DFT results

clean W(110), Mo(CO)6 adsorbed on a full inhibitor layer of trimethoxy(propyl)silane (bound by Si(nPr)(OMe)3 → SiC5H13O2* + CH2O* + ½ H2; 2.0 per nm²), less one molecule per cell,, 1.48 nm² periodic slab model by transition-state theory on rev-vdW-DF2//r²SCAN+rVV10 (remark: not checked against measurements; the reference layer relaxed to a lower form; with estimated vibrations) → lg(k_des/s⁻¹), molecular desorption, T = 150 °C 11.8
a-SiO2 with a surface OH coverage of 4.1 per nm², tricarbonyl(2,3-dimethylbutadiene)ruthenium adsorbed on a full inhibitor layer of bis(dimethylamino)dimethylsilane (bound by SiMe2(NMe2)2 + H* → SiC4H12N* + C2H7N; 2.1 per nm²), less one molecule per cell,, 1.45 nm² periodic slab model by transition-state theory on r²SCAN+rVV10 (remark: not checked against measurements; one patch of a glass that a learned potential made; the reference layer relaxed to a lower form; the slab has a lower form; with estimated vibrations) → lg(k_des/s⁻¹), molecular desorption, T = 150 °C 12.1